{"formula": "tetragonal Sr2InBiN", "sg": "P4/mmm", "xc": "r²SCAN+rVV10", "interband ε2 (3 eV)": 9.0, "interband ε2 (5 eV)": 6.1}
{"formula": "orthorhombic Pd4Cu3Au", "sg": "Pmma", "xc": "r²SCAN", "interband ε2 (0.5 eV)": 44, "interband ε2 (0.75 eV)": 49, "interband ε2 (1 eV)": 39, "interband ε2 (1.25 eV)": 32, "interband ε2 (1.5 eV)": 25, "interband ε2 (2 eV)": 17}
{"formula": "monoclinic CuTaNbTe4", "sg": "Pm", "xc": "r²SCAN", "interband ε2 (0.5 eV)": 24, "interband ε2 (0.75 eV)": 20, "interband ε2 (1 eV)": 19, "interband ε2 (1.25 eV)": 11, "interband ε2 (1.5 eV)": 7.1, "interband ε2 (2 eV)": 7.1}
{"formula": "Sc3AuGa2", "sg": "P4/mmm", "xc": "r²SCAN", "interband ε2 (3 eV)": 13, "interband ε2 (5 eV)": 8.6}
{"formula": "tetragonal AgAu5Bi", "sg": "P4/mmm", "xc": "r²SCAN", "interband ε2 (3 eV)": 7.8, "interband ε2 (5 eV)": 4.3}
{"formula": "tetragonal LaPtPO", "sg": "P4/nmm", "xc": "r²SCAN", "interband ε2 (0.5 eV)": 5.6, "interband ε2 (0.75 eV)": 6.0, "interband ε2 (1 eV)": 4.8, "interband ε2 (1.25 eV)": 3.2, "interband ε2 (1.5 eV)": 1.8, "interband ε2 (2 eV)": 0.37}
{"formula": "hexagonal IrPd2Zn3Ga3", "sg": "P-62m", "xc": "r²SCAN", "interband ε2 (3 eV)": 11, "interband ε2 (5 eV)": 8.4}
{"formula": "tetragonal Co3Pd5", "sg": "P4/mmm", "xc": "r²SCAN", "interband ε2 (0.5 eV)": 77, "interband ε2 (0.75 eV)": 44, "interband ε2 (1 eV)": 33, "interband ε2 (1.25 eV)": 35, "interband ε2 (1.5 eV)": 30, "interband ε2 (2 eV)": 21}
{"formula": "Sc2Zn2Ga3", "sg": "Cmcm", "xc": "r²SCAN", "interband ε2 (0.5 eV)": 29, "interband ε2 (0.75 eV)": 29, "interband ε2 (1 eV)": 39, "interband ε2 (1.25 eV)": 29, "interband ε2 (1.5 eV)": 27, "interband ε2 (2 eV)": 26}
{"formula": "tetragonal ScMg4Ga5", "sg": "P4/mmm", "xc": "r²SCAN", "interband ε2 (3 eV)": 16, "interband ε2 (5 eV)": 2.8}
{"formula": "tetragonal Ca2AuGa4Al3", "sg": "P-4m2", "xc": "r²SCAN", "interband ε2 (0.5 eV)": 21, "interband ε2 (0.75 eV)": 25, "interband ε2 (1 eV)": 30, "interband ε2 (1.25 eV)": 31, "interband ε2 (1.5 eV)": 33, "interband ε2 (2 eV)": 23}
{"formula": "half-Heusler MnIrSb", "sg": "F-43m", "xc": "r²SCAN", "interband ε2 (3 eV)": 14, "interband ε2 (5 eV)": 8.0}
{"formula": "orthorhombic CaMg3Au2", "sg": "Pmc21", "xc": "r²SCAN", "interband ε2 (3 eV)": 6.0, "interband ε2 (5 eV)": 3.2}
{"formula": "FeRh2Cu", "sg": "Fm-3m", "xc": "r²SCAN", "interband ε2 (0.5 eV)": 116, "interband ε2 (0.75 eV)": 78, "interband ε2 (1 eV)": 52, "interband ε2 (1.25 eV)": 47, "interband ε2 (1.5 eV)": 39, "interband ε2 (2 eV)": 33}
{"formula": "Ta2Pd9Te", "sg": "P4/mmm", "xc": "r²SCAN", "interband ε2 (3 eV)": 23, "interband ε2 (5 eV)": 8.4}
{"formula": "monoclinic Tb2Rh3Si5", "sg": "C2/c", "xc": "r²SCAN", "interband ε2 (0.5 eV)": 57, "interband ε2 (0.75 eV)": 36, "interband ε2 (1 eV)": 29, "interband ε2 (1.25 eV)": 26, "interband ε2 (1.5 eV)": 19, "interband ε2 (2 eV)": 15}
{"formula": "cubic CrAl7", "sg": "Fm-3m", "xc": "r²SCAN", "interband ε2 (3 eV)": 19, "interband ε2 (5 eV)": 5.5}
{"formula": "monoclinic Ba2GaSnN", "sg": "P21/m", "xc": "r²SCAN+rVV10", "interband ε2 (3 eV)": 7.1, "interband ε2 (5 eV)": 6.4}
{"formula": "tetragonal TaNi6Al", "sg": "P4/mmm", "xc": "r²SCAN", "interband ε2 (3 eV)": 18, "interband ε2 (5 eV)": 8.3}
{"formula": "tetragonal Y2NiAl8", "sg": "P4/mmm", "xc": "r²SCAN", "interband ε2 (3 eV)": 20, "interband ε2 (5 eV)": 8.5}
{"formula": "hexagonal Zr3Ni2RhZn3", "sg": "P-62m", "xc": "r²SCAN", "interband ε2 (3 eV)": 17, "interband ε2 (5 eV)": 7.3}
{"formula": "triclinic Au5Si", "sg": "P1", "xc": "r²SCAN", "interband ε2 (3 eV)": 11, "interband ε2 (5 eV)": 5.6}
{"formula": "orthorhombic Ca3ZnAl4", "sg": "Pmmn", "xc": "r²SCAN", "interband ε2 (0.5 eV)": 15, "interband ε2 (0.75 eV)": 21, "interband ε2 (1 eV)": 34, "interband ε2 (1.25 eV)": 30, "interband ε2 (1.5 eV)": 29, "interband ε2 (2 eV)": 23}
{"formula": "cubic CaScAgAu", "sg": "F-43m", "xc": "r²SCAN", "interband ε2 (0.5 eV)": 51, "interband ε2 (0.75 eV)": 14, "interband ε2 (1 eV)": 6.8, "interband ε2 (1.25 eV)": 5.6, "interband ε2 (1.5 eV)": 7.1, "interband ε2 (2 eV)": 7.2}